DFT results

According to HSE06, Pb$_{4}$SSe$_{3}$ in Pmmm, no. 47 (remark: doubtful) has an electron band mass of 0.16 mₑ.

According to mBJ, CaPb$_{2}$SnTe$_{4}$ in P2/m, no. 10 (remark: doubtful) has an electron band mass of 0.16 mₑ.

At the PBEsol+D3(BJ) level, K2CsI2Br in Immm shows an electron band mass of 0.35 mₑ.

According to LDA, RbLiI$_{2}$ in Cmcm, no. 63 has an electron band mass of 0.30 mₑ.